Computed values

| Crystal | Space group | System | Theory | Result |
|---|---|---|---|---|
| Sc3Ni2Si3 | Cmcm | - | r2SCAN | ρ_ph(300 K) along the best-conducting direction (r2SCAN, SOC-corrected where applicable) 33.77 μΩ-cm |
| TiTaMo | I4mm | - | r2SCAN+rVV10 | ΔH_f -0.07 eV atom⁻¹ |
| monoclinic PdBi2 | - | - | r2SCAN+rVV10 | a-axis plasma frequency 4.28 eV; b-axis plasma energy ħω_p 5.22 eV; c-axis plasma frequency 5.16 eV; free-carrier plasma frequency along the direction where it is highest 5.22 eV |
| CoAl6 | Cmcm | - | PBEsol | net magnetic moment μ 0.00 μ_B/atom |
| MnGaGeO5 | Pnnm | - | r2SCAN+U, with HSE06's ε∞ | total (electronic + ionic) dielectric constant 8.0 |
| Cu7Ge3 | C2/m | (100) surface plane | r2SCAN | surface energy σ 0.94 J m⁻² |
| Na3GeTaSi3O12 | Cc | - | r2SCAN | BTE-calculated LTC along the a axis at 300 K using r2SCAN 1.42 W m⁻¹ K⁻¹; κ_lat,b (300 K, BTE, r2SCAN) 1.24 W m⁻¹ K⁻¹; c-axis phonon thermal conductivity κ_ph at T = 300 K (Boltzmann transport equation, r²SCAN meta-GGA) 1.23 W m⁻¹ K⁻¹; phonon mean free path at 50% cumulative lattice thermal conductivity at 300 K (BTE, r2SCAN) 5.2 nm; lattice contribution to the thermal conductivity at 300 K (directional average, single isotope per element, r2SCAN + BTE) 1.27 W m⁻¹ K⁻¹; fractional four-phonon contribution to the inverse lifetime of heat-carrying phonons at 300 K from Boltzmann transport theory at the r2SCAN level 21.0 % |
| Mo2C | P-31m | - | PBEsol | ρ(300 K) for 8 nm × 8 nm wire 50.4 μΩ-cm |